Computed values

the gas-phase reaction Al(NEt2)3 + H2S → Al(NEt2)2(SH) + HNEt2 by transition-state theory on PBE0-D3(BJ) (remark: not checked against measurements; the reactants first form a complex; the barrier from the reactants' complex may be much higher) → log10 of the rate per molecule in s⁻¹ under 100 Pa of the co-reactant (200 °C) 4.1, log10 of the rate per molecule in s⁻¹ under 100 Pa of the co-reactant (300 °C) 3.7, log10 of the rate per molecule in s⁻¹ under 100 Pa of the co-reactant (400 °C) 3.4
gas-phase reaction OsCp2 + NH3 → OsCp(NH2) + CpH by transition-state theory on r2SCAN-D4//PBE0-D3(BJ) (remark: not checked against measurements; the saddle lies below the separated products; the barrier from the reactants' complex may be much higher) → log10 of the rate per molecule in s⁻¹ under 100 Pa of the co-reactant (200 °C) -20.2, log10 of the rate per molecule in s⁻¹ under 100 Pa of the co-reactant (300 °C) -14.8, log10 of the rate per molecule in s⁻¹ under 100 Pa of the co-reactant (400 °C) -11.1
gas-phase reaction TiCp2Cl2 + SiH4 → TiCp2HCl + SiH3Cl by transition-state theory on CCSD(T)//PBE0-D3(BJ) (remark: not checked against measurements) → log10 of the rate per molecule in s⁻¹ under 100 Pa of the co-reactant (200 °C) -10.8, log10 of the rate per molecule in s⁻¹ under 100 Pa of the co-reactant (300 °C) -8.4, log10 of the rate per molecule in s⁻¹ under 100 Pa of the co-reactant (400 °C) -6.7
gas-phase reaction CoCp(chd) + H2 → CoH(chd) + CpH, chd: 1,3-cyclohexadiene by transition-state theory on ωB97M-V//PBE0-D3(BJ) (remark: not checked against measurements; the products need a change of spin; oxidative addition wasn't searched) → log10 of the rate per molecule in s⁻¹ under 100 Pa of the co-reactant (200 °C) -19.3, log10 of the rate per molecule in s⁻¹ under 100 Pa of the co-reactant (300 °C) -15.3, log10 of the rate per molecule in s⁻¹ under 100 Pa of the co-reactant (400 °C) -12.5
the gas-phase reaction BiPh3 + HF → BiPh2F + C6H6 by transition-state theory on ωB97M(2)//PBE0-D3(BJ) (remark: not checked against measurements; the barrier from the reactants' complex may be much higher) → log10 of the rate per molecule in s⁻¹ under 100 Pa of the co-reactant (200 °C) -6.0, log10 of the rate per molecule in s⁻¹ under 100 Pa of the co-reactant (300 °C) -4.5, log10 of the rate per molecule in s⁻¹ under 100 Pa of the co-reactant (400 °C) -3.4
gas-phase reaction SiHMe(OEt)2 + HF → SiHF(OEt)2 + CH4 by transition-state theory on ωB97M-V//PBE0-D3(BJ) (remark: not checked against measurements; the barrier from the reactants' complex may be much higher) → log10 of the rate per molecule in s⁻¹ under 100 Pa of the co-reactant (200 °C) -12.4, log10 of the rate per molecule in s⁻¹ under 100 Pa of the co-reactant (300 °C) -9.9, log10 of the rate per molecule in s⁻¹ under 100 Pa of the co-reactant (400 °C) -8.2
gas-phase reaction Hf(OMe)4 + NH3 → Hf(NH2)(OMe)3 + MeOH by transition-state theory on r2SCAN-D4//PBE0-D3(BJ) (remark: not checked against measurements; the saddle lies below the separated products; the barrier from the reactants' complex may be much higher) → log10 of the rate per molecule in s⁻¹ under 100 Pa of the co-reactant (200 °C) -0.5, log10 of the rate per molecule in s⁻¹ under 100 Pa of the co-reactant (300 °C) 0.2, log10 of the rate per molecule in s⁻¹ under 100 Pa of the co-reactant (400 °C) 0.7
gas-phase reaction ZrCp2Cl2 + H2O → ZrCp2Cl(OH) + HCl by transition-state theory on ωB97M-V//PBE0-D3(BJ) (remark: not checked against measurements; the saddle lies below the separated products; the barrier from the reactants' complex may be much higher) → log10 of the rate per molecule in s⁻¹ under 100 Pa of the co-reactant (200 °C) -0.8, log10 of the rate per molecule in s⁻¹ under 100 Pa of the co-reactant (300 °C) -0.3, log10 of the rate per molecule in s⁻¹ under 100 Pa of the co-reactant (400 °C) 0.0
gas-phase reaction Mn(EtCp)2 + NH3 → Mn(EtCp)(NH2) + EtCpH by transition-state theory on ωB97M(2)//PBE0-D3(BJ) (remark: not checked against measurements; the functionals disagree widely; a ground state's spin is unsure; the products need a change of spin; the barrier from the reactants' complex may be much higher) → log10 of the rate per molecule in s⁻¹ under 100 Pa of the co-reactant (200 °C) -22.0, log10 of the rate per molecule in s⁻¹ under 100 Pa of the co-reactant (300 °C) -17.7, log10 of the rate per molecule in s⁻¹ under 100 Pa of the co-reactant (400 °C) -14.7
gas-phase reaction Y(iPr-fmd)3 + NH3 → Y(NH2)(iPr-fmd)2 + HiPr-fmd, iPr-fmd: N,N'-diisopropylformamidinato by transition-state theory on ωB97M(2)//PBE0-D3(BJ) (remark: not checked against measurements; the saddle lies below the separated products; the barrier from the reactants' complex may be much higher) → log10 of the rate per molecule in s⁻¹ under 100 Pa of the co-reactant (200 °C) -2.5, log10 of the rate per molecule in s⁻¹ under 100 Pa of the co-reactant (300 °C) 0.0, log10 of the rate per molecule in s⁻¹ under 100 Pa of the co-reactant (400 °C) 1.8
the gas-phase reaction MoI4 + SiH4 → MoHI3 + SiH3I by transition-state theory on ωB97M(2)//PBE0-D3(BJ) (remark: not checked against measurements; oxidative addition wasn't searched) → log10 of the rate per molecule in s⁻¹ under 100 Pa of the co-reactant (200 °C) -7.0, log10 of the rate per molecule in s⁻¹ under 100 Pa of the co-reactant (300 °C) -5.3, log10 of the rate per molecule in s⁻¹ under 100 Pa of the co-reactant (400 °C) -4.0
gas-phase reaction Hf(NMe2)4 + H2O → Hf(NMe2)3(OH) + HNMe2 by transition-state theory on ωB97M(2)//PBE0-D3(BJ) (remark: not checked against measurements; the reactants first form a complex; the barrier from the reactants' complex may be much higher) → log10 of the rate per molecule in s⁻¹ under 100 Pa of the co-reactant (200 °C) 4.3, log10 of the rate per molecule in s⁻¹ under 100 Pa of the co-reactant (300 °C) 3.9, log10 of the rate per molecule in s⁻¹ under 100 Pa of the co-reactant (400 °C) 3.7
gas-phase reaction Rh(Me-amd)(C2H4)2 + H2 → RhH(C2H4)2 + HMe-amd, Me-amd: N,N'-dimethylacetamidinato by transition-state theory on CCSD(T)//PBE0-D3(BJ) (remark: not checked against measurements; the saddle lies below the separated products; oxidative addition wasn't searched) → log10 of the rate per molecule in s⁻¹ under 100 Pa of the co-reactant (200 °C) -5.4, log10 of the rate per molecule in s⁻¹ under 100 Pa of the co-reactant (300 °C) -3.9, log10 of the rate per molecule in s⁻¹ under 100 Pa of the co-reactant (400 °C) -2.9
gas-phase reaction MoOCl3 + SiH4 → Mo(O)HCl2 + SiH3Cl by transition-state theory on PBE0-D3(BJ) (remark: not checked against measurements) → log10 of the rate per molecule in s⁻¹ under 100 Pa of the co-reactant (200 °C) -2.7, log10 of the rate per molecule in s⁻¹ under 100 Pa of the co-reactant (300 °C) -1.8, log10 of the rate per molecule in s⁻¹ under 100 Pa of the co-reactant (400 °C) -1.2
gas-phase reaction Zr(OEt)4 + HF → ZrF(OEt)3 + EtOH by transition-state theory on r2SCAN-D4//PBE0-D3(BJ) (remark: not checked against measurements; the saddle lies below the separated products; the reactants first form a complex; the barrier from the reactants' complex may be much higher) → log10 of the rate per molecule in s⁻¹ under 100 Pa of the co-reactant (400 °C) 6.6
gas-phase reaction Rh(EtCp)(CO)2 + NH3 → Rh(NH2)(CO)2 + EtCpH by transition-state theory on ωB97M(2)//PBE0-D3(BJ) (remark: not checked against measurements; the saddle lies below the separated products; the barrier from the reactants' complex may be much higher) → log10 of the rate per molecule in s⁻¹ under 100 Pa of the co-reactant (200 °C) -14.3, log10 of the rate per molecule in s⁻¹ under 100 Pa of the co-reactant (300 °C) -10.6, log10 of the rate per molecule in s⁻¹ under 100 Pa of the co-reactant (400 °C) -8.7
the gas-phase reaction MoO2I2 + SiH4 → MoO2HI + SiH3I by transition-state theory on r2SCAN-D4//PBE0-D3(BJ) (remark: not checked against measurements) → log10 of the rate per molecule in s⁻¹ under 100 Pa of the co-reactant (200 °C) -9.4, log10 of the rate per molecule in s⁻¹ under 100 Pa of the co-reactant (300 °C) -7.2, log10 of the rate per molecule in s⁻¹ under 100 Pa of the co-reactant (400 °C) -5.7
gas-phase reaction SnMe(NMe2)3 + HF → SnF(NMe2)3 + CH4 by transition-state theory on PBE0-D3(BJ) (remark: not checked against measurements; the barrier from the reactants' complex may be much higher) → log10 of the rate per molecule in s⁻¹ under 100 Pa of the co-reactant (200 °C) -7.0, log10 of the rate per molecule in s⁻¹ under 100 Pa of the co-reactant (300 °C) -5.4, log10 of the rate per molecule in s⁻¹ under 100 Pa of the co-reactant (400 °C) -4.2
the gas-phase reaction Si3H8 + H2O → SiH(SiH3)2(OH) + H2 by transition-state theory on r2SCAN-D4//PBE0-D3(BJ) (remark: not checked against measurements; the barrier from the reactants' complex may be much higher) → log10 of the rate per molecule in s⁻¹ under 100 Pa of the co-reactant (200 °C) -12.1, log10 of the rate per molecule in s⁻¹ under 100 Pa of the co-reactant (300 °C) -9.5, log10 of the rate per molecule in s⁻¹ under 100 Pa of the co-reactant (400 °C) -7.7
the gas-phase reaction Zn(NEtMe)2 + H2O → Zn(NEtMe)(OH) + HNEtMe by transition-state theory on ωB97M(2)//PBE0-D3(BJ) (remark: not checked against measurements; the saddle lies below the separated products; the reactants first form a complex; the barrier from the reactants' complex may be much higher) → log10 of the rate per molecule in s⁻¹ under 100 Pa of the co-reactant (200 °C) 4.6, log10 of the rate per molecule in s⁻¹ under 100 Pa of the co-reactant (300 °C) 4.2, log10 of the rate per molecule in s⁻¹ under 100 Pa of the co-reactant (400 °C) 3.9
gas-phase reaction GeEt4 + HF → GeEt3F + C2H6 by transition-state theory on ωB97M-V//PBE0-D3(BJ) (remark: not checked against measurements; the barrier from the reactants' complex may be much higher) → log10 of the rate per molecule in s⁻¹ under 100 Pa of the co-reactant (200 °C) -12.6, log10 of the rate per molecule in s⁻¹ under 100 Pa of the co-reactant (300 °C) -9.8, log10 of the rate per molecule in s⁻¹ under 100 Pa of the co-reactant (400 °C) -7.8
gas-phase reaction SiMeCl3 + H2O → SiMeCl2(OH) + HCl by transition-state theory on ωB97M(2)//PBE0-D3(BJ) (remark: not checked against measurements; the barrier from the reactants' complex may be much higher) → log10 of the rate per molecule in s⁻¹ under 100 Pa of the co-reactant (200 °C) -6.7, log10 of the rate per molecule in s⁻¹ under 100 Pa of the co-reactant (300 °C) -5.1, log10 of the rate per molecule in s⁻¹ under 100 Pa of the co-reactant (400 °C) -4.0
gas-phase reaction SiH4 + H2O → SiH3(OH) + H2 by transition-state theory on r2SCAN-D4//PBE0-D3(BJ) (remark: not checked against measurements; the barrier from the reactants' complex may be much higher) → log10 of the rate per molecule in s⁻¹ under 100 Pa of the co-reactant (200 °C) -11.6, log10 of the rate per molecule in s⁻¹ under 100 Pa of the co-reactant (300 °C) -8.8, log10 of the rate per molecule in s⁻¹ under 100 Pa of the co-reactant (400 °C) -6.9
gas-phase reaction Mo(NMe2)4 + H2O → Mo(NMe2)3(OH) + HNMe2 by transition-state theory on r2SCAN-D4//PBE0-D3(BJ) (remark: not checked against measurements; the barrier from the reactants' complex may be much higher) → log10 of the rate per molecule in s⁻¹ under 100 Pa of the co-reactant (200 °C) 1.8, log10 of the rate per molecule in s⁻¹ under 100 Pa of the co-reactant (300 °C) 1.9, log10 of the rate per molecule in s⁻¹ under 100 Pa of the co-reactant (400 °C) 2.1
gas-phase reaction NiI2 + NH3 → NiI(NH2) + HI by transition-state theory on ωB97M(2)//PBE0-D3(BJ) (remark: not checked against measurements; the saddle lies below the separated products; the barrier from the reactants' complex may be much higher) → log10 of the rate per molecule in s⁻¹ under 100 Pa of the co-reactant (200 °C) -5.3, log10 of the rate per molecule in s⁻¹ under 100 Pa of the co-reactant (300 °C) -3.5, log10 of the rate per molecule in s⁻¹ under 100 Pa of the co-reactant (400 °C) -2.3
the gas-phase reaction GaI3 + NH3 → GaI2(NH2) + HI by transition-state theory on r2SCAN-D4//ωB97M-V (remark: not checked against measurements; the saddle lies below the separated products; the barrier from the reactants' complex may be much higher) → log10 of the rate per molecule in s⁻¹ under 100 Pa of the co-reactant (200 °C) -3.5, log10 of the rate per molecule in s⁻¹ under 100 Pa of the co-reactant (300 °C) -2.3, log10 of the rate per molecule in s⁻¹ under 100 Pa of the co-reactant (400 °C) -1.5
gas-phase reaction AlEt2Cl + H2O → AlEtCl(OH) + C2H6 by transition-state theory on ωB97M(2)//PBE0-D3(BJ) (remark: not checked against measurements; the reactants first form a complex; the barrier from the reactants' complex may be much higher) → log10 of the rate per molecule in s⁻¹ under 100 Pa of the co-reactant (200 °C) 3.0, log10 of the rate per molecule in s⁻¹ under 100 Pa of the co-reactant (300 °C) 2.9, log10 of the rate per molecule in s⁻¹ under 100 Pa of the co-reactant (400 °C) 2.8
gas-phase reaction ScCp3 + HF → ScCp2F + CpH by transition-state theory on r2SCAN-D4//PBE0-D3(BJ) (remark: not checked against measurements; the reactants first form a complex; the barrier from the reactants' complex may be much higher; at the collision or kT/h limit) → log10 of the rate per molecule in s⁻¹ under 100 Pa of the co-reactant (400 °C) 6.9
the gas-phase reaction Rh(EtCp)(chd) + H2 → RhH(chd) + EtCpH, chd: 1,3-cyclohexadiene by transition-state theory on ωB97M-V//PBE0-D3(BJ) (remark: not checked against measurements; the saddle lies below the separated products; oxidative addition wasn't searched) → log10 of the rate per molecule in s⁻¹ under 100 Pa of the co-reactant (200 °C) -17.1, log10 of the rate per molecule in s⁻¹ under 100 Pa of the co-reactant (300 °C) -13.4, log10 of the rate per molecule in s⁻¹ under 100 Pa of the co-reactant (400 °C) -10.8
the gas-phase reaction VCp2 + H2O → VCp(OH) + CpH by transition-state theory on ωB97M(2)//PBE0-D3(BJ) (remark: not checked against measurements; the saddle lies below the separated products; the barrier from the reactants' complex may be much higher) → log10 of the rate per molecule in s⁻¹ under 100 Pa of the co-reactant (200 °C) -9.6, log10 of the rate per molecule in s⁻¹ under 100 Pa of the co-reactant (300 °C) -7.2, log10 of the rate per molecule in s⁻¹ under 100 Pa of the co-reactant (400 °C) -5.6
gas-phase reaction Sn(NEtMe)4 + H2S → Sn(NEtMe)3(SH) + HNEtMe by transition-state theory on r2SCAN-D4//PBE0-D3(BJ) (remark: not checked against measurements; the reactants first form a complex; the barrier from the reactants' complex may be much higher) → log10 of the rate per molecule in s⁻¹ under 100 Pa of the co-reactant (200 °C) 3.9, log10 of the rate per molecule in s⁻¹ under 100 Pa of the co-reactant (300 °C) 3.5, log10 of the rate per molecule in s⁻¹ under 100 Pa of the co-reactant (400 °C) 3.3
gas-phase reaction AlEt2Cl + HF → AlEt2F + HCl by transition-state theory on ωB97M-V//PBE0-D3(BJ) (remark: not checked against measurements; the saddle lies below the separated products; the reactants first form a complex; the barrier from the reactants' complex may be much higher) → log10 of the rate per molecule in s⁻¹ under 100 Pa of the co-reactant (200 °C) 6.4, log10 of the rate per molecule in s⁻¹ under 100 Pa of the co-reactant (300 °C) 5.7, log10 of the rate per molecule in s⁻¹ under 100 Pa of the co-reactant (400 °C) 5.2